Computed values

According to G0W0+BSE, NbO4Y (P2/c) (with the lattice vectors of InNbO4) has a binding energy Eb of the lowest-energy direct exciton of 0.839 eV and a refractive index at λ = 589 nm from the Bethe–Salpeter equation of 2.215.
At the optB88-vdW level, CuInSc (F-43m) shows a near-Fermi-level density of states (DOS, window half-width ≈ 0.2 eV) of 1.211 states/eV per atom and a mean carrier speed at the Fermi energy of 2.646 10⁵ m/s.
At the HSE06 level, CoZn (Pm-3m) shows a near-Fermi-level density of states (DOS, window half-width ≈ 0.2 eV) of 0.273 states/eV per atom and a spin polarisation in the vicinity of the Fermi level of -17.16 %.
At the rVV10 level, Se8Sn3Zr (P-3m1) shows an enthalpy of formation of -0.55 eV per atom.
According to PBEsol, K2LuAlO4 (P2/m) (remark: without LO-TO splitting) has a highest phonon wavenumber at q = 0 (without LO–TO splitting) of 573 cm-1.
According to r2SCAN, wurtzite GaN (P63mc) has a lowest zone-centre optic mode frequency (negative when imaginary) of 142.6 cm-1, a lattice thermal conductivity at room temperature, averaged over x, y and z of 232.8 W m-1 K-1, a κL (⊥ c, 300 K) of 235.2 W m-1 K-1, a c-axis κ_lat at room temperature of 228.0 W m-1 K-1 and an average lattice thermal conductivity of the isotopically pure crystal at room temperature of 318.2 W m-1 K-1. Experimentally, it has a thermal conductivity of 2 W/(cm K) (300 K), a thermal conductivity of 2 W/(cm K), or 200 W/(m K) (single crystal, 1e+18 carriers per cm³, in the basal plane, 298 K, n-type, laser flash) and a thermal conductivity of 2 W/(cm K) (single crystal, 1e+18 carriers per cm³, along c, 298 K, n-type, laser flash).
At the PBEsol level, Ga6AsP2Sb3 (C2/m) shows a near-Fermi-level density of states (DOS, window half-width ≈ 0.4 eV) of 0.420 states/eV per atom.
At the r2SCAN level, La2Ru2Zn (Immm) (remark: without LO-TO splitting) shows a highest phonon wavenumber at q = 0 (without LO–TO splitting) of 211 cm-1.
According to HSE06, Be3HgTe4 (P-43m) (-1.5% (110) biaxial strain) has a calculated Eg (direct) of 1.673 eV.
At the PBEsol level, CMgN2 (P63/mmc) (shear strain of +0.75% between the [1-100] and [11-20] directions) shows a strain energy of 0.094 meV/atom and a shear stress component of 0.384 GPa.
According to PBEsol, BiO7Y3 (Cmcm) has a V/N of 13.7 A^3/atom.
According to LDA, Ag3CuSc4 (Im-3m) has a near-Fermi-level density of states (DOS, window half-width ≈ 0.4 eV) of 0.970 states/eV per atom, a shear modulus (VRH average) of 35.24 GPa, an aggregate Young's modulus Y (VRH) of 95.06 GPa, a ΔE_mix vs. Pm-3m ScAg and Pm-3m ScCu of 19.57 meV/atom, a polycrystalline Poisson's ratio ν (Hill average) of 0.349 and a longitudinal wave speed cL in a polycrystal of 4.811 km/s.
According to rev-vdW-DF2, Cr2Rh (Fd-3m) has an enthalpy of formation of -0.04 eV per atom.
According to HSE06, Al2O6Sr3 (I4/mmm) (remark: doubtful: it includes the strain energy of another functional's geometry) has an enthalpy of formation of -2.98 eV per atom. In the lab, Al2O6Sr3 (Pa-3) shows a formation enthalpy of -3.3398 eV/atom (298 K).
According to r²SCAN0, Cs2Ir3RbS6 (Cm) has a calculated bandgap energy of 3.32 eV.
At the PBEsol level, BiKO6Zr2 (P4mm) shows an enthalpy of formation of -2.64 eV per atom.
According to HISS, Al5Bi2PSb2 (R3m) (+1.6% (0001) biaxial strain) has a V/N of 28.8 A^3/atom.
According to SOGGA, ZrTiZn4 (Pmmm) has a near-Fermi-level density of states (DOS, window half-width ≈ 0.2 eV) of 0.863 states/eV per atom.
According to r2SCAN, HfMoZrCN2 (Cmcm) has a cell length a of 4.528 Å, a b-axis lattice constant of 13.57 Å, a lattice parameter c of 4.508 Å, a mass density of 9.727 g/cc, a mean nearest-neighbour distance of 2.213 Å and a shortest N–neighbor distance in the first coordination shell of 2.224 Å.
At the MACE-MPA-0 (machine-learned potential) level, Al4NiPtRh2 (R-3m) shows a lowest zone-centre optic mode frequency (negative when imaginary) of 87.67 cm-1.
At the r2SCAN level, OPdSc3 (I4/mcm) shows an enthalpy of formation of -1.74 eV per atom.
According to r2SCAN, GaO2TeY (P4mm) has a near-Fermi-level density of states (DOS, window half-width ≈ 0.2 eV) of 0.088 states/eV per atom.
According to PBEsol, ordered Sc0.25In0.25Al0.5N (P-4m2) (external pressure of 7.5 GPa) has a lowest zone-centre optic mode frequency (negative when imaginary) of 112.6 cm-1.
At the rMS-RPBEl level, ZrRuFeSn (F-43m) (+2.4% uniaxial strain along [110]) shows a V/N of 16.1 A^3/atom.